Simulation summary

When Ir5GaAl4 in P4/mmm is calculated with r2SCAN, the C_abs/V of a small sphere in water (400–700 nm) is 15 μm²/μm³ and the C_abs/V of a small sphere in water (700–1350 nm) is 6.3 μm²/μm³. When the 193Ir Mössbauer resonance in Ir₂Mg₂P in #127 is calculated with r2SCAN, the isomer shift (IS) at the Ir site relative to Ir metal is -0.31 mm/s. We ran r2SCAN on Pd₃HfSc in #12 and found that its L* (CIELAB colour) is 70, its CIELAB a* (+ red, − green) is 5, its b* coordinate in CIELAB colour space is 1 and its chroma in the CIE L*a*b* colour space is 5. When RhCu₂Se₂S in #12 is calculated with HSE06, the theoretical band gap is 0.0 eV. We ran r2SCAN on NbMgLaSrO₆ in #82 and found that its La 5d orbital occupancy per atom is 1.1, its centroid of the occupied La 5d PDOS (E_VBM = 0) is -2.40 eV, its La 4f orbital occupancy per atom is 0.2, its centroid of the occupied La 4f PDOS (E_VBM = 0) is -1.43 eV, its Nb 4d orbital occupancy per atom is 2.5 and its centroid of the occupied Nb 4d PDOS (E_VBM = 0) is -3.35 eV. We ran r2SCAN+rVV10 on Ti₅MnS₁₀ in #164 and found that its main component Vzz of the EFG tensor at Mn is -2.65 ×10²¹ V/m², its asymmetry parameter η of the Mn EFG tensor is 0.00, its Mn quadrupolar coupling magnitude is 21.1 MHz and its highest-frequency Mn NQR line is 6.34 MHz. We ran r2SCAN+U on SrMgMnP₂O₈ in #2 and found that its elastic stiffness constant C24 is -1.3 GPa, its elastic stiffness constant C25 is 4.9 GPa, its elastic stiffness constant C26 is 5.4 GPa, its elastic stiffness constant C34 is 4.0 GPa, its elastic stiffness constant C35 is 16.7 GPa and its elastic stiffness constant C36 is 2.7 GPa. When BiSr₃As in #14 is calculated with r2SCAN, the bandgap (r2SCAN, SOC not included) is 0.75 eV. We ran r2SCAN on GaIr₂TiCa in #119 and found that its C_abs/V of a small sphere in water (400–700 nm) is 13 μm²/μm³ and its C_abs/V of a small sphere in water (700–1350 nm) is 5.9 μm²/μm³. We ran r2SCAN+rVV10 on ScTlP₂Se₇ in #5 and found that its distance between the nearest phosphorus and selenium atoms is 2.18 Å, its distance between the nearest scandium and selenium atoms is 2.67 Å and its distance between the nearest thallium and selenium atoms is 3.38 Å. We ran r2SCAN+rVV10 on vacancy-ordered double perovskite Cs2TeCl6 in Fm-3m and found that its centroid of the occupied Cl 3p PDOS (E_VBM = 0) is -2.07 eV. We ran r2SCAN on Sr3Cu2Ga9 in Immm and found that its N(EF) is 0.27 per eV per atom. We ran r2SCAN+rVV10 on BaSb2As in C2/m and found that its Ba 5p orbital occupancy per atom is 6.0, its occupied Ba 5p band centre relative to EF is -13.99 eV, its Sb 5s orbital occupancy per atom is 1.8, its occupied Sb 5s band centre relative to EF is -9.32 eV, its Sb 5p orbital occupancy per atom is 3.7 and its occupied Sb 5p band centre relative to EF is -2.70 eV. When NiCa₂TeO₆ in #14 is calculated with r2SCAN+U, the net magnetic moment μ is 0.0 μB/atom. When AuMg₄Y₅ in #123 is calculated with r2SCAN, the 4d-projected local density of states at the Fermi level per eV per yttrium atom is 1.10 and the 5d-projected local density of states at the Fermi level per eV per gold atom is 0.078. When AlZnTiSc in #119 is calculated with r2SCAN, the Al 3p orbital occupancy per atom is 2.8 and the occupied Al 3p band centre relative to EF is -2.53 eV.